DFT results

Pt3Se4Te2 in Cm
functional: r2SCAN+D3(BJ)-ATM
formation energy per atom: -0.43 eV per atom

ordered Mg0.5Hg0.5Te in No. 15
functional: DFT-r2SCAN
formation energy per atom: -0.56 eV per atom

Ti4CuGaN2 (titanium copper gallium nitride) in No. 187
functional: DFT (LDA)
remark: doubtful: it includes the strain energy of another functional's geometry
formation energy per atom: -1.33 eV per atom

LiB6C in No. 38
functional: DFT-PBEsol
formation energy per atom: -0.25 eV per atom